First-principles data

Formula; Symmetry; Functional; Result
Ca3CuSn3; C2/m; r²SCAN; "modulus of elasticity in shear 31.9 GPa; Young's modulus E 78.4 GPa; Poisson's coefficient ν 0.23; ρ_calc 4.79 g/cc; bulk modulus B 48.0 GPa; universal elastic anisotropy index 0.12"
Y6IrI10; P-1; r2SCAN+rVV10; "convex hull distance ΔE_hull 0.0 meV/atom; atomization energy per atom 4.32 eV per atom; ρ_calc 5.29 g/cc; energy of formation including the spin-orbit interaction -1.469 eV per atom"
C12H7BrCl2O3S; P-1; r2SCAN+rVV10; "me* at 22° from [10−1] 6.2 m_e; me* at 18° from [1−11] 16 m_e; effective electron mass at 23° to the b* axis 21 m_e"
Ho6Zn23; Fm-3m; r²SCAN; "elastic modulus c11 136 GPa; elastic modulus c12 62.8 GPa; elastic modulus c44 60.4 GPa"
C4H5N5O2; P21/c; r2SCAN+rVV10; "avg. Bader vol. (C) 7.4 Å3; avg. Bader vol. (H) 2.2 Å3; avg. Bader vol. (O) 17.7 Å3; avg. Bader vol. (N) 15.4 Å3"
C10H6Br2O2; P21/c; r2SCAN+rVV10; formation enthalpy -0.1 eV per atom
Ca4SbNTe; Cmcm; r2SCAN+rVV10; "B/G ratio 1.50; P-wave velocity VP 5.02 km/s; transverse wave speed cT 2.99 km/s; Debye-averaged speed of sound 3.31 km/s; Debye temp. 333 K; amorphous limit of the lattice thermal conductivity 0.70 W/(m K)"
Ti6Pd5Sn; Immm; r²SCAN; formation enthalpy -0.5 eV per atom
BaIr2Sn2; I4/mmm; r²SCAN; formation enthalpy -0.5 eV per atom
AuO; C2/m; r2SCAN+rVV10 shifted to the HSE06 gap; "calculated excess of the optical onset over the energy gap 0.62 eV; lowest photon energy with direct absorption coefficient α_dir ≥ 10 μm⁻¹ 1.36 eV; photovoltaic efficiency limit of a 0.5 μm film from direct optical transitions 14.0 %"
BaNi2In3; Cmcm; r²SCAN; "real part of the dielectric function at 633 nm 1.3; optical dielectric constant (imaginary part, 633 nm) 15"
Tc2Br8F; P-1; r2SCAN+rVV10; "shortest Tc–F distance 2.03 Å; shortest Tc–Br distance 2.39 Å"